DFT results

V_O near the GeO2/Ge(001) interface, 5.1 Å into the amorphous GeO2 from interface 2, total charge 0, reaction: Ge-Ge + H2O → Ge-OH + H-Ge by r2SCAN+rVV10 (remark: one path at one site in one model; may include a change elsewhere in the stack; not checked against measurements) -> energy of the initial state relative to the neutral site alone and H2O in the gas -0.77 eV, energy of the final state relative to the neutral site alone and H2O in the gas -1.35 eV